Computed values

fragmentation of adsorbed Al(C2H5)2Cl into Al(C2H5)Cl and C2H5 adspecies on Al-terminated NiAl(100) | rev-vdW-DF2 (remark: this method missed its lab check) | activation barrier from the adsorbed reactant: 0.17 eV | energy of the transition state relative to the gas-phase reactant: -1.92 eV
bond scission in adsorbed SiCl3I yielding SiCl3* + I* on the Si/Ti-terminated (131) plane of the C54 polymorph of TiSi2 (Miller indices for a < b < c) | rev-vdW-DF2 (remark: this method missed its lab check; an adsorbate has partly split; it probably has a faster way to split) | activation barrier from the adsorbed reactant: 0.19 eV
reaction Rh(acac)(cod)* → Rh(CH3C(O)CHC(CH2)O)(cod)* + H* on Rh(111) precovered with 4.5 C2H5 per nm², 1.57 nm² cell, acac: acetylacetonate, cod: 1,5-cyclooctadiene | optB88-vdW//rev-vdW-DF2 (remark: the same calculation in rev-vdW-DF2 missed its lab check on clean surfaces' barriers) | activation barrier from the adsorbed reactant: 1.12 eV | energy of the transition state relative to the gas-phase reactant: 0.05 eV
splitting of surface-bound Si2H6 into surface-bound SiH3SiH2 and one hydrogen adatom on the nickel/silicon-terminated (010) face of NiSi (b the shortest axis, c the longest) | RPBE//rev-vdW-DF2 (remark: an adsorbate has partly split; further bonds break past the saddle) | activation barrier from the adsorbed reactant: 0.27 eV
hydrogen transfer to the surface (N(CH3)2* → CH3NCH2* + H*) on θ-CuAl2(001) with Al termination and an initial O adatom density of 13.7 nm⁻², simulation cell of 1.46 nm² in the surface plane | r²SCAN+rVV10//rev-vdW-DF2 (remark: the same calculation in rev-vdW-DF2 missed its lab check on clean surfaces' barriers; the surface itself rearranges; the layer rearranges into a lower form than its reference; the layer has a lower arrangement that the search missed; the barrier may be too high, as the path starts above the reactants' lowest state; counts from the reactant's rearranged layer; the top may be too high, as its layer is in a higher form than the reactant's; may include a further rebuilding of the surface) | activation barrier from the adsorbed reactant: 2.03 eV
Ta(CH3O)2(NH2)* → Ta(CH3O)2(NH)* + H* on the N-terminated ε-TaN(10-11) surface | RPBE//rev-vdW-DF2 (remark: the barrier may be too low, as DFT didn't follow the whole path) | activation barrier from the adsorbed reactant: 0.70 eV
decomposition of SiH2I* to SiH2* and I* on the Sc/Si-terminated (010) surface of ScSi indexed with c < a < b | r²SCAN+rVV10//rev-vdW-DF2 (remark: the same calculation in rev-vdW-DF2 missed its lab check; a bond is so stretched that an adsorbate may be little more than its pieces) | activation barrier from the adsorbed reactant: 0.11 eV
the reaction Al(CH3)3* → Al(CH3)2* + CH3* on Al-terminated Ni2Al3(10-11) | r²SCAN+rVV10//rev-vdW-DF2 (remark: the same calculation in rev-vdW-DF2 missed its lab check; the saddle has no imaginary mode on a rigid slab) | activation barrier from the adsorbed reactant: 0.02 eV | energy of the transition state relative to the gas-phase reactant: -1.29 eV
the reaction RuCp2* → Ru(Cp)* + (Cp)* on Ru(10-15) precovered with 1.8 (Cp) per nm², 1.69 nm² cell | rev-vdW-DF2 (remark: this method missed its lab check on clean surfaces' barriers; an adsorbate's ring lies on the surface, and has nearly left its metal) | activation barrier from the adsorbed reactant: 0.19 eV
reaction Sc(MeCp)3* → Sc(MeCp)2* + (MeCp)* on Al/Sc-terminated Al3Sc(111) precovered with 3.4 C2H5 per nm², simulation cell of 2.03 nm² in the surface plane | RPBE//rev-vdW-DF2 (remark: the surface itself rearranges; the layer rearranges into a higher form than its reference, and a lower one may exist; the barrier may be too high, as the path starts above the reactants' lowest state; only an estimate, as no saddle converged; the reactant is unbound in this method, so this means little) | activation barrier from the adsorbed reactant: 1.99 eV
HI* dissociation into H* and I* on C6H6-covered Mo(110) (C6H6 coverage 1.7 nm⁻²), simulation cell of 1.75 nm² in the surface plane | optB88-vdW//rev-vdW-DF2 (remark: the same calculation in rev-vdW-DF2 missed its lab check on clean surfaces' barriers) | activation barrier from the adsorbed reactant: 0.03 eV | reverse activation barrier from the separately adsorbed products: 2.53 eV
reaction Ru(tmm)(CO)3* → Ru(tmm)(CO)2* + CO* on Al-terminated RuAl(100) precovered with 1.9 tmm per nm², 1.61 nm² cell, tmm: trimethylenemethane | RPBE//rev-vdW-DF2 (remark: the reactant is unbound in this method, so this means little) | activation barrier from the adsorbed reactant: 0.26 eV
the reaction RhCl(CO)2* → Rh(CO)2* + Cl* on Al/Rh-terminated RhAl(110) precovered with 15.8 Rh per nm², 1.01 nm² cell | RPBE//rev-vdW-DF2 (remark: the surface itself rearranges) | activation barrier from the adsorbed reactant: 0.28 eV
the reaction SiClN(CH3)2* → N(CH3)2* + SiCl* on Si-terminated Mo5Si3(110) | r²SCAN+rVV10//rev-vdW-DF2 (remark: the same calculation in rev-vdW-DF2 missed its lab check) | activation barrier from the adsorbed reactant: 1.01 eV
reaction Cu(hfac)2* → Cu(CF3C(O)CC(CF3)O)(hfac)* + H* on Al/Cu-terminated η2-CuAl(001) (axes b < c < a), hfac: hexafluoroacetylacetonate | optB88-vdW//rev-vdW-DF2 (remark: the same calculation in rev-vdW-DF2 missed its lab check; it probably has a faster way to split; only an estimate, as no saddle converged; further bonds break past the saddle) | activation barrier from the adsorbed reactant: 1.12 eV | energy of the transition state relative to the gas-phase reactant: -4.61 eV
dissociation of SiH3N(CH3)2* into N(CH3)2* and SiH3* on the Co/Si-terminated CoSi(100) surface precovered with 13.7 Si atoms per nm², simulation cell of 1.17 nm² in the surface plane | r²SCAN+rVV10//rev-vdW-DF2 (remark: the same calculation in rev-vdW-DF2 missed its lab check on clean surfaces' barriers; the slab's lower magnetic state isn't used) | activation barrier from the adsorbed reactant: 0.45 eV | energy of the transition state relative to the gas-phase reactant: -0.62 eV